Calculated properties

With r2SCAN, we obtain for Au5GaBi (space group P4/mmm) a number of electrons in occupied 6s states per Bi atom of 1.9, an EF-referenced center of mass of the occupied Bi 6s partial DOS of -11.08 eV, a number of electrons in occupied 6p states per Bi atom of 3.2 and an EF-referenced center of mass of the occupied Bi 6p partial DOS of -3.41 eV.
With r2SCAN, we obtain for hexagonal LaPd3Zn2 (space group #191) a number of electrons in occupied 5d states per La atom of 2.1, an EF-referenced center of mass of the occupied La 5d partial DOS of -2.86 eV, a number of electrons in occupied 4f states per La atom of 0.2, an EF-referenced center of mass of the occupied La 4f partial DOS of -2.09 eV, a number of electrons in occupied 4d states per Pd atom of 9.4 and an EF-referenced center of mass of the occupied Pd 4d partial DOS of -3.24 eV.
Calculations on rhombohedral cesium cadmium nitrite (space group #146) with r2SCAN yield a number of electrons in occupied 5p states per Cs atom of 6.0, an occupied Cs 5p band centre relative to the VBM of -6.45 eV, a number of electrons in occupied 4d states per Cd atom of 10, an occupied Cd 4d band centre relative to the VBM of -7.00 eV, a number of electrons in occupied 2p states per N atom of 2.6 and an occupied N 2p band centre relative to the VBM of -6.68 eV.
With r2SCAN, we obtain for KInGe (space group P4/nmm) a number of electrons in occupied 4s states per Ge atom of 1.5, an EF-referenced center of mass of the occupied Ge 4s partial DOS of -7.72 eV, a number of electrons in occupied 4p states per Ge atom of 3.1 and an EF-referenced center of mass of the occupied Ge 4p partial DOS of -2.09 eV.